First-principles data

CoSbF6 (P2, No. 3) was studied in r2SCAN+U, where its density equals 5.18 g/cm³ and its energy above competing phases equals 152 meV/atom. chromium(II) selenide (P4/nmm, No. 129) was studied in LDA, where its density equals 6.20 g/cm³ and its states at Fermi level equals 0.84 per eV per atom. Measurements on CrSe (hexagonal, P63/mmc) find a density of 6.1 g/cm³ (298 K).